Simulation summary

Within Boltzmann equation in r²SCAN, IrMg$_3$O$_6$ (R$\bar{3}$, No. 148) is found to have a share of the lattice thermal conductivity that is tunnelling between modes at 300 K by the Boltzmann equation in r2SCAN of 11.26 % and a mean width of the phonons, as a share of their frequency, at 300 K by the Boltzmann equation in r2SCAN of 2.49 %. GaFe$_2$Ti$_3$ (Fd$\bar{3}$m, No. 227) was studied in a learned potential, at 300 K with vibrations, on a structure that the potential relaxed and DFT didn't, where its volume at 300 K with vibrations by a learned potential equals 14.43 Å³ per atom. ordered W$_{0.5}$Mo$_{0.5}$O$_2$ (Cmmm, No. 65) (temperature: 300) was studied in Boltzmann equation in r²SCAN+U (remark: without scattering by spins), where its mean lattice thermal conductivity in r2SCAN+U at 300 K equals 40.9 W/(m K), its lattice thermal conductivity in its worst direction at 300 K by the Boltzmann equation in r2SCAN+U equals 26.75 W/(m K) and its ratio of the best direction's lattice thermal conductivity to the worst's at 300 K by the Boltzmann equation in r2SCAN+U equals 2.46. The (100) surface of NiAlSi (F-43m) (no spin) was studied in r²SCAN, where its surface energy equals 2.1 J/m². CaZn2In2 (I4/mmm) was studied in r²SCAN, where its bulk modulus equals 56 GPa. SnGa$_3$In$_2$Bi$_2$O$_{11}$ (P3m1, No. 156) was studied in r²SCAN, where its formation energy equals -1.6 eV per atom. Within r²SCAN, Si16C17 (P31m) is found to have a density of 3.23 g/cm³, an energy above competing phases of 49 meV/atom and a cohesive energy of 6.43 eV/atom. Ti$_7$N$_6$ (R$\bar{3}$, No. 148) was studied in r²SCAN, where its shear modulus equals 168 GPa and its Young's modulus equals 412 GPa. CoFeB$_2$ (I$\bar{4}$m2, No. 119) was studied in r²SCAN, quasi-harmonic to first order, where its mean linear thermal expansion at 300 K by r2SCAN equals 7.5 10⁻⁶/K, its mean linear thermal expansion from 300 to 1000 K by r2SCAN equals 9.3 10⁻⁶/K, its mean Grüneisen parameter at 300 K by r2SCAN equals 1.58 and its thermal pressure coefficient at 300 K by r2SCAN equals 6.00 MPa/K. Within r²SCAN, Pt$_2$MgBaO$_6$ (Pnma, No. 62) is found to have a shear modulus of 64 GPa and a Young's modulus of 167 GPa. W4Re3CN2 (P-6m2) was studied in r²SCAN, where its density equals 18.21 g/cm³ and its energy above competing phases equals 36 meV/atom. MnCmO3 (Pnma) was studied in r²SCAN, where its computed band gap equals 0.1 eV. pyrochlore Ti$_2$Bi$_2$O$_7$ was studied in an optimally tuned hybrid (PBE-based), where its tuned share of exact exchange at short range equals 18.7 % and its spread of the Wannier function that it's tuned on equals 1.71 Å². Within r²SCAN, the (100) surface of Mg2Hf3O8 (P4332) is found to have a surface energy of 1.4 J/m². MoN2 (P-6m2) was studied in r²SCAN, where its net magnetic moment equals 0.0 μB per atom. Within HSE06, TlCu3S2 (P-3m1) is found to have a computed least direct gap of 1.79 eV.